DFT results

intermetallic ZrBi(001) surface [P4/nmm], 6.3 Å film
functional: LDA
work function: 4.68 eV

intermetallic MnCu2Zn6(001) surface [C2/m], 11.3 Å film
functional: PBEsol
remark: not the ground state
work function: 4.41 eV

intermetallic Sc3RhNi2Sn3, thin film exposing the (10-10) face, about 13 Å thick (on the ordered crystal's own axes), with Hf for the outermost Sc
functional: optB88-vdW
work function: 4.38 eV

niobium carbide Nb3C2 [R-3c], (0001) facet, 10.0 Å film
functional: r2SCAN
work function: 4.74 eV

tantalum cobalt telluride TaCoTe2 [P21/c], 2D sheet, 2 layers
functional: rVV10
work function: 4.51 eV

Cr3N2 [R-3c], (0001) surface, 4.7 Å film
functional: LDA
work function: 5.89 eV

intermetallic ZrCoCu2(100) surface [I4/mmm], 7.2 Å film
functional: r2SCAN
work function: 4.13 eV

Au5Cu6Zn [Immm], (001) surface, 11.8 Å film
functional: vdW-DF2
work function: 5.16 eV

CaNiCN, thin film exposing the (100) face, about 9 Å thick (on the ordered crystal's own axes), with Sr for the outermost Ca
functional: HSE06
work function: 2.44 eV

Fe6SiGe2 [P-62m], (10-10) surface, 11.2 Å film
functional: r2SCAN
work function: 4.64 eV

intermetallic Hf2Au3Cu, thin film exposing the (110) face, about 7 Å thick
functional: r2SCAN
work function: 4.44 eV

intermetallic RuRhAl2(110) surface [Fm-3m], 4.2 Å film
functional: LDA
work function: 5.02 eV

intermetallic Y3Sc2(001) surface [C2/c], 4.1 Å film
functional: HSE06
work function: 3.03 eV

Ca3IrAl3Si2 [P-62m], (10-10) surface, 17.8 Å film
functional: r2SCAN
work function: 2.86 eV

intermetallic MgPd2Cu, thin film exposing the (110) face, about 11 Å thick, with Au for the outermost Cu
functional: r2SCAN
work function: 4.43 eV

FeBiO4 [I41md], (110) surface, 7.3 Å film
functional: HSE06
work function: 6.30 eV

Hf2Co2Zn, (010) film, about 10 Å thick (on the ordered crystal's own axes), with Cu for the outermost Co
functional: PBEsol
work function: 4.33 eV

intermetallic Y4Ru2Ag(0001) surface [R-3m], 7.7 Å film
functional: vdW-DF3-opt2
work function: 2.91 eV

intermetallic IrPt8(110) surface [I4/mmm], 11.7 Å film
functional: v2-sregTM
work function: 5.67 eV

tantalum tungsten nitride Ta2WN3 [P-6m2], (11-20) facet, 7.3 Å film
functional: HSE06
work function: 4.80 eV

La2YRhPd2Sn3(010) surface [Amm2], 6.5 Å film
functional: HISS
work function: 2.65 eV

FeNi5 [P4/mmm], (110) surface, 5.2 Å film
functional: HSE06
work function: 4.31 eV

intermetallic LaPdGa(10-10) surface [P-62m], 18.6 Å film
functional: r2SCAN
work function: 2.39 eV

strontium ruthenium phosphide SrRuP [P4/nmm], (100) facet, 4.0 Å film
functional: r²SCAN+SOC
work function: 3.69 eV